Task: estimate the r2SCAN-D4//ωB97X-D3(BJ) result for the vapor-phase conversion of MoOF4 and CO to MoF4 and CO2 via oxygen transfer (remark: the same calculation in ωB97M-V missed its lab check on activation energies).
Answer: activation enthalpy at 298 K relative to the separated reactants on the triplet surface 294.9 kJ/mol

Q: What does B3LYP-D4/C-PCM with no outer waters give for the aqueous species Sc(NH2OH)(H2O)6³⁺ (capped octahedral, singlet, ligand bound by 1 O on N, protonated at amine N; ligand, in any protonation state: hydroxylamine)?
A: The d(O–H) of the most positively charged hydrogen is 0.971 Å, the zero point energy E_ZP is 507.3 kJ/mol and the coordination number of scandium is 7.

Task: estimate the r2SCAN+rVV10 result for Hf0.5Zr0.5O2 (polar orthorhombic, No. 29) doped with Y and Nb on 12.5% and 12.5% of the cation sites respectively (stress-free, one quasi-random Hf12Zr12Y4Nb4O64 cell, single domain, axis 1 the long one and 3 along the polarization as counted from fluorite) (remark: not checked against measurements).
Answer: piezoelectric strain constant d33 -2.9 pm/V, piezoelectric strain constant d31 -4.6 pm/V, piezoelectric strain constant d32 -2.7 pm/V, piezoelectric strain constant d15 -3.7 pm/V, piezoelectric strain constant d24 9.2 pm/V and effective d33,f of a film clamped by its substrate, along c -5.04 pm/V

Q: What does RPBE//r2SCAN+rVV10 give for the etch step *RuO + *F → RuOF(g) (the Ru is an adatom, and takes F from the terrace) on Ru(0001) whose terrace holds 4.0 F atoms per nm² (1.01 nm² cell) (remark: not checked against measurements; a structure isn't fully relaxed; its electronic state is in doubt)?
A: The ΔE_r for forming the adsorbed products, before they desorb is 0.04 eV.

Q: What does r2SCAN+rVV10 give for tetragonal (P4mm) PbTiO3(001) sandwiched between RuO2-terminated SrRuO3(001) electrodes under short-circuit conditions (17 cation planes thick, ending in PbO, cubic perovskite SrRuO3 strained to fit the film, abrupt single-domain model, with Sr in place of all the outermost cations at its top interface, polarized away from the top interface) (remark: not checked against measurements)?
A: The through-thickness strain in the middle of the film relative to bulk strained to the same in-plane lattice is -3.6 % and the avg. out-of-plane polar cation–anion offset (bulk) is 0.41 Å.

Task: estimate the HSE06 result for interstitial P in zinc-blende CdS (space group F-43m) (remark: a lower state may be missing; the guest may have taken a host atom's site; this method missed its lab check).
Answer: acceptor ionization energy (0/−1) 1.92 eV and trap depth E_c − E_t (0/−1) 0.18 eV

Task: estimate the optB88-vdW//rev-vdW-DF2 result for Al(dmap)(CH3) adsorbed on Al-terminated θ-CuAl2(001) (dmap: 1-dimethylamino-2-propoxide) (remark: the same calculation in rev-vdW-DF2 missed its lab check).
Answer: formation energy with Al(s), CH4(g), H2O(g), NH3(g) and H2(g) as reference species 1.92 eV

Q: What does RPBE on rescaled r2SCAN geometries give for a freestanding NW (wire axis ∥ [111], D = 1.27 nm) of copper (space group #225) (69 atoms per repeat, 300 K, current along the wire) (remark: not checked against measurements)?
A: The ballistic conductance G with a rigid -0.2 eV shift of the Fermi level is 12.3 G₀, the ballistic conductance G with a rigid -0.1 eV shift of the Fermi level is 12.4 G₀, the ballistic conductance G with a rigid +0.1 eV shift of the Fermi level is 11.4 G₀ and the ballistic conductance G with a rigid +0.2 eV shift of the Fermi level is 9.57 G₀.

Task: estimate the r2SCAN result for an O vacancy holding one H in amorphous In-Ga-Zn oxide (In:Ga:Zn = 1:3:6) (charge -1, with H bonded to Zn at 1.62 Å, Zn at 1.67 Å, and 2.63 Å from the nearest O) (remark: a learned potential made the glass; this method's wavenumbers just missed their lab check).
Answer: highest harmonic wavenumber of H 1687 cm^-1 and Bader atomic charge of H -0.43 e

Task: estimate the r2SCAN result for an O atom (bonded to 1 Ga and 3 Zn at 1.87 to 2.26 Å) in amorphous gallium zinc oxide with an atomic Ga:Zn ratio of 2:1 (defect-free, quenched sample 1) (remark: such values missed their lab check; a learned potential made the glass).
Answer: ¹⁷O quadrupole coupling constant (C_Q) -2.70 MHz and EFG asymmetry parameter η 0.35

Task: estimate the PBE0-D3(BJ)/SMD//B3LYP-D4 result for the aqueous cleavage of the Si-O bond of Si(OSi(OH)3)F2-OSi(OH)3 (a cluster model of SiO2) by HF with H3O⁺ (3 further explicit waters, etchant at 1 mol/L, its parts already together, associative path) (remark: this method missed its lab check).
Answer: maximum Gibbs energy rise from the reactants or any minimum to a later transition state at 25 °C 47.6 kJ/mol and log10 of the per-bond transition state theory rate in s⁻¹ at 25 °C with 1 M preformed etchant complex 4.4

Q: What does r2SCAN give for tetragonal P42/nmc HfO2 with Ba substituting 3.12% of the cation sites and charge-compensating vacancies on 1.56% of the O sites (clamped to the polar phase's (001) plane at -1% biaxial strain, in its own lowest orientation, one quasi-random Hf31BaO63 cell) (remark: not checked against measurements; the tetragonal cell is distorted, and is tetragonal only on average)?
A: The ⟨ε_∞⟩ is 4.71.

Q: What does scalar-relativistic r2SCAN give for the Na + Cu system (two neutral atoms in free space) (lowest electronic state found, the interaction energy over the bare nuclei's repulsion) (remark: not checked against measurements)?
A: The screening function Φ(R = 1 Å) is 0.0107, the screening function Φ(R = 1.1 Å) is 0.00713, the screening function Φ(R = 1.2 Å) is 0.00478, the screening function Φ(R = 1.3 Å) is 0.00321, the screening function Φ(R = 1.4 Å) is 0.00214 and the screening function Φ(R = 1.5 Å) is 0.00138.

Task: estimate the scalar-relativistic ωB97M-V result for the Cu + Ga system (two neutral atoms in free space) (lowest electronic state found, relative to the separate atoms) (remark: not checked against measurements).
Answer: interaction potential at an internuclear distance of 0.6 Å 771.9 eV, interaction potential at an internuclear distance of 0.7 Å 452.6 eV, interaction potential at an internuclear distance of 0.8 Å 268.9 eV, interaction potential at an internuclear distance of 0.9 Å 163.6 eV, interaction potential at an internuclear distance of 1 Å 98.63 eV and interaction potential at an internuclear distance of 1.1 Å 59.53 eV

Q: What does r2SCAN give for an O atom (bonded to 2 Ga and 1 Zn; to 3 Ga without the defect; 3.20 Å from the defect) at an O vacancy holding one H (charge -1; as H on metal; the missing O was bonded to 1 In, 2 Ga and 1 Zn; nearest metals Zn at 1.5 Å, Ga at 1.8 Å, Ga at 2.1 Å, Zn at 2.6 Å and In at 3.6 Å) in amorphous In-Ga-Zn oxide (In:Ga:Zn = 2:3:1) (remark: such values missed their lab check; a learned potential made the glass; metals trap two of the electrons, and in HSE06 such forms are almost never as stable as charge +1; the sign means little, as η is near 1)?
A: The ¹⁷O quadrupole coupling constant (C_Q) is 4.54 MHz and the EFG asymmetry parameter η is 0.94.

Task: estimate the RPBE on r2SCAN+rVV10 geometries result for one Ti atom on free-standing monolayer 1H-MoS2 with O in place of one S of the upper face (remark: not checked against measurements; assumes that the spin changes freely).
Answer: activation energy for passing through the sheet from above, starting from the landing site 2.86 eV and penetration barrier from below, relative to the landing site 1.99 eV

Q: What does PBEsol ΔSCF on r2SCAN+rVV10 geometries give for a C atom (in C5H7O2; bonded to 3 H and C; one of 2 alike) of reacted acetylacetone (enol) (split into C5H7O2 (on Zn) and H (on O)) on hydroxylated w-ZnO(0001) with a bridging OH coverage of 5.6 nm⁻² (coverage 0.92 per nm²) (remark: not checked against measurements; the slab has an unscreened polarization field; other products may be lower)?
A: The C 1s binding energy shift relative to C bonded to 3 H and C in gas-phase Hacac (1.50 Å from its heavy neighbor) is -2.01 eV.

Q: What does transition-state theory on HSE06-D3(BJ)//r2SCAN+rVV10 give for the etch step (*N)3SiF + HF(g) + H2O(g) → (*N)2SiF2 + *NH + H2O(g) (HF breaking the Si-N back bond, with H2O as the proton's relay) on non-crystalline Si3N4 with surface concentrations [NH2] = 4.3 nm⁻² and [NH] = 4.3 nm⁻² (at the Si that starts bonded to F at 1.61, N at 1.74, N at 1.74 and N at 1.75 Å, whose 1.74 Å bond breaks, 1.16 nm² cell) (remark: r2SCAN+rVV10 missed its lab check on barriers; a lower path may exist; its edge-sharing tetrahedra may be unusually reactive; one patch of a glass that a learned potential made; one site of one small amorphous model; the surface is metastable, as it has a lower form)?
A: The log10 of the rate constant in s⁻¹ for passage from the adsorbed state through the TS at 25 °C is -21.7, the log10 of the rate constant in s⁻¹ for passage from the adsorbed state through the TS at 250 °C is -6.9 and the log10 of the rate constant in s⁻¹ for passage from the adsorbed state through the TS at 600 °C is 1.0.

Task: estimate the HSE06 result for a vacancy of Ga in zinc-blende GaP (space group F-43m) (charge 0, spin 3/2, about Td symmetry, nucleus: Ga with 4 P at 2.36 Å, 4.58 Å from the atom with the most spin, mean of 12 alike) (remark: the isotropic part lacks core polarization).
Answer: Fermi contact term for ⁶⁹Ga -3.31 MHz and dipolar hyperfine coupling T(⁶⁹Ga) (A∥ = A_iso + 2T) -0.10 MHz

Q: What does HSE06 give for V_O with 2 Al replacing 2 adjacent Hf near the a-HfO2/a-In3GaZn2O8 interface (0.1 Å into the amorphous HfO2 from interface 1) (remark: one site in one model; a lower structure may be missing; a nearby site is lower; a lower state of another sort isn't counted; includes a wider rearrangement of the stack; a hybrid's energy for a metal is a doubtful reference; not checked against measurements)?
A: The passivation reaction energy (negative if exothermic) exchanging atoms with fcc Al and hcp Hf (Fermi level at mid-gap of amorphous In3GaZn2O8) is 6.86 eV.

Q: What does LC-ωPBE-D3(BJ)/SMD//B3LYP-D4 give for the aqueous cleavage of the Si-Si bond of Si(OSiH3)(SiH3)(OH)-SiH3 (a cluster model of silicon with oxygen) by HF2⁻ (3 further explicit waters, etchant at 1 mol/L, associative path) (remark: this method missed its lab check; the change with temperature is unreliable)?
A: The log10 of the Eyring rate constant per bond (s⁻¹) at 80 °C and 1 M etchant is 0.7.

Q: What does ωB97M-V//ωB97X-D3(BJ) give for the gas-phase dissociation MoCl3(NEtMe)⁺ → MoCl2(NEtMe) + Cl⁺ (remark: not checked against measurements)?
A: The ΔE of dissociation at 0 K is 8.78 eV.

Task: estimate the r2SCAN+rVV10//rev-vdW-DF2 result for the surface reaction CH3CH2CH(ads) → CH3CH2C(ads) + H(ads) on ScSi(010) with mixed Sc/Si termination (c < a < b) (remark: the same calculation in rev-vdW-DF2 missed its lab check; the program warned about an electronic state).
Answer: activation barrier relative to the adsorbed reactant 0.97 eV

Task: estimate the optB88-vdW//rev-vdW-DF2 result for *CH3C(O)CC(CH)O → *CH2C(O)CC(CH)O + *H over Ir(211) (remark: the same calculation in rev-vdW-DF2 missed its lab check).
Answer: activation barrier relative to the adsorbed reactant 0.79 eV